[PBEsol on r²SCAN+rVV10 geometries] slab model of the tetragonal ZrO2 (001) surface (P42/nmc, free-standing, 6 cation layers), hkl in the 3.6 × 3.6 × 5.2 Å cell setting, 2 HCl/26 Å² adsorbed on each face (remark: not checked against measurements; the bare film is only metastable): average adsorption energy E_ads per HCl molecule, referenced to the clean slab (negative if favourable) = -1.253 eV
[HSE06] α-Al2O3 [R-3c], Tc on Al's site, charge +3, spin 1/2, about C1 symmetry, nucleus: O with 3 Al at 1.91 to 2.12 Å and 1 Tc at 1.95 Å, 1.95 Å from the atom with the most spin: isotropic ¹⁷O hyperfine constant A_iso = 1.00 MHz, anisotropic part b of the ¹⁷O hyperfine interaction (A∥ = a_iso + 2b) = -5.18 MHz, electric quadrupole interaction constant eQV_zz/h of O-17 = -2.93 MHz, quadrupole asymmetry parameter = 0.86, atomic spin population (Voronoi partitioning) = 0.024 electrons, p-orbital spin population in the atom's PAW sphere = 0.010 electrons
[r²SCAN+rVV10] single ZrOI2 sheet adopting the NbOI2 crystal structure, polar initial guess, then relaxed (remark: not checked against measurements; it has no polar well): d(Zr–O) for 6-fold coordinated Zr = 1.99 angstrom, d(Zr–I) for 6-fold coordinated Zr = 2.94 angstrom
[HSE06] Pt adatom on a freestanding 1T-phase HfSe2 monolayer (remark: such sites, shapes and spins missed their lab check): height of the Pt atom above the outermost atomic plane (q = +1) = 0.36 angstrom, Bader partial charge on the Pt atom, cell charge +1 = -0.45 e, μ_spin, net, at charge 0 = 0.0 Bohr magnetons, Pt–Se bond length to the nearest neighbor (q = 0) = 2.44 angstrom, height of the Pt atom above the outermost atomic plane (q = 0) = 0.37 angstrom, Bader partial charge on the Pt atom, cell charge 0 = -0.49 e
[r²SCAN + a Boltzmann size-effect model] BePd3 [Cmcm, No. 63], (110)-oriented single crystal, current direction [1-10], completely diffuse boundary scattering at the surfaces (remark: not checked against measurements; its bulk resistivity comes from a calculation that missed its lab check): electrical resistivity at T = 295 K for a square cross-section interconnect line with 5 nm width = 31.1 μΩ·cm, electrical resistivity at T = 295 K for a square cross-section interconnect line with 10 nm width = 18.2 μΩ·cm, electrical resistivity at T = 295 K for a square cross-section interconnect line with 20 nm width = 11.6 μΩ·cm
[PBEsol ΔSCF on r²SCAN+rVV10 geometries] bare, unpassivated (001) surface of the C54 polymorph of TiSi2, surface Si atom (bonded to Si and 4 Ti, and to W of the adsorbate; level with the adsorbate-free surface's top heavy atom) beside intact adsorbed W(NtBu)2(NMe2)2, 0.64 nm⁻² coverage (remark: its lab check passed, but had no case like this; the thin slab distorts; the surface is metastable, as it has a lower form; partly dissociated, with a bond stretched by over 18%; a bond of the surface opens): E_B(Si 2p3/2) (E_F = 0, calibrated to one experimental line) = 99.20 eV, Si 2p3/2 CLS relative to the substrate component = 0.04 eV
[r²SCAN+rVV10+SOC] intralayer Al interstitial in free-standing monolayer 2H-WS2 (remark: the same atoms are lower as another defect; such values missed their lab check): charge-state transition level (0/-) referenced to the VBM = 1.21 eV, charge-state transition level (0/-) under the CBM = 0.50 eV, (0/-1) charge transition level relative to the vacuum level = -4.51 eV
[PBEsol] CuInP2S6-type monolayer of AgAlP2Se6, paraelectric phase, fully relaxed (remark: not checked against measurements; it has no polar well): ΔE relative to the polar state = 0.0 meV per 10-atom cell